DFT results

## m-ZrO2, Al–C defect pair (Al_Zr–C_O), charge +2, spin 1/2, on the O site with 3 Zr at a mean 2.09 Å, about C1 symmetry, nucleus: Zr with 7 O at 2.08 to 2.30 Å, 3.21 Å from the atom with the most spin
HSE06 results
remark: the isotropic part is numerically unsure by about 3 MHz; the isotropic part lacks core polarization
A(⁹¹Zr) principal value (smallest in magnitude): -20.3 MHz
⁹¹Zr hyperfine interaction tensor eigenvalue of second-largest magnitude: -20.7 MHz
largest-magnitude principal value of the ⁹¹Zr hyperfine tensor: -28.0 MHz

## Hf1 O4 Zr1 [Pc, #7], N–Y defect pair (N_O–Y_Zr), polar orthorhombic phase, Hf and Zr in alternate (001) planes, charge +3, spin 1/2, on the O site with 1 Hf and 2 Zr at a mean 2.11 Å, about C1 symmetry, nucleus: Zr with 7 O at 2.07 to 2.36 Å, 3.2 Å from the atom with the most spin
HSE06 results
remark: the isotropic part is numerically unsure by about 3 MHz; the isotropic part lacks core polarization
A(⁹¹Zr) principal value (smallest in magnitude): -12.1 MHz
⁹¹Zr hyperfine interaction tensor eigenvalue of second-largest magnitude: -12.3 MHz
largest-magnitude principal value of the ⁹¹Zr hyperfine tensor: -21.0 MHz